DFT results

| formula | system | theory | remark | result |
|---|---|---|---|---|
| one boron atom incorporated substitutionally on the silicon sublattice of TiSi2 (C54 phase) 2.8 Å below the Si/Ti-terminated (131) surface | lattice constants ordered a < b < c | rev-vdW-DF2 | this method missed its lab check on pure metals | ΔE_sub (B from BH3(g) − 3/2 H2(g), Si to Si(s)) 0.39 eV; energy of the impurity at this site relative to the same kind of site 4.6 Å deep (negative means more stable here) -0.20 eV |
| Al3Ta(110) slab containing one Al_Ta antisite defect 1.3 Å from its Al-terminated surface | - | BEEF-vdW on rescaled rev-vdW-DF2 geometries | the same calculation in rev-vdW-DF2 missed its lab check on pure metals | energy to replace one tantalum atom with aluminum using the elemental solids as reservoirs 1.45 eV; energy of the impurity at this site relative to the same kind of site 4.0 Å deep (negative means more stable here) -0.53 eV |
| one boron atom incorporated on the silicon sublattice of CoSi2 at 1.9 Å below the Co/Si-terminated (110) face | - | BEEF-vdW on rescaled rev-vdW-DF2 geometries | the same calculation in rev-vdW-DF2 missed its lab check on pure metals | ΔE_sub (B from BH3(g) − 3/2 H2(g), Si to Si(s)) 0.20 eV; energy of the impurity at this site relative to the same kind of site 3.8 Å deep (negative means more stable here) -0.22 eV |
| substitutional O at the Ni site 0.3 Å below the Ni/Si-terminated NiSi(111) surface | lattice constants ordered b < a < c, oxygen displaced from the site upon relaxation | r2SCAN+rVV10 on rescaled rev-vdW-DF2 geometries | the same calculation in rev-vdW-DF2 missed its lab check on pure metals | substitution energy with O referenced to gas-phase H2O minus H2 and Ni to ferromagnetic bulk Ni 0.23 eV |